Simulation summary

r²SCAN predicts that AgBa2Sb (Fm-3m, #225) (+1% (110) biaxial strain) has a cell volume per atom of 37 Å3/atom.